Simulation summary

Calculations on Au5Sn2Ge2 (space group C2/m) with DFT (r2SCAN) yield a computed bandgap energy of 0.00 eV.